First-principles data

## B3N2P (I-4m2), +4.5% uniaxial strain along [100], other dimensions held
HSE06@PBE results
computed lowest direct band-gap energy E_dir: 2.257 eV